Computed values

Fe2NiAl3 in Pmmm by r2SCAN => elastic constant (C44) 138 GPa, elastic constant (C55) 118 GPa, elastic constant (C66) 99.7 GPa